formula; case; method; remark; log10 of the net rate per site in s⁻¹, ignoring competing reactions (150 °C); log10 of the net rate per site in s⁻¹, ignoring competing reactions (250 °C); log10 of the net rate per site in s⁻¹, ignoring competing reactions (350 °C)
OH-terminated amorphous SiO2 (4.1 OH nm⁻²); "reaction O-H* + Hf(MeCp)2Me(OMe) → O-Hf(MeCp)2Me* + MeOH (Hf(MeCp)2Me(OMe) = methoxo(methyl)bis(methylcyclopentadienyl)hafnium) at a full inhibitor layer of acetic acid (bound by AcOH + OH* → C2H3O2* + H2O; 3.4 per nm²), 1.45 nm² cell, gas at 10 Pa"; transition-state theory on HSE06-D3(BJ)//r²SCAN+rVV10; "not checked against measurements; a spectator ligand has slipped on or left its metal; from a constrained structure, not a true saddle; one patch of a glass that a learned potential made; the slab has a lower form; with estimated vibrations"; -20.8; -17.7; -15.7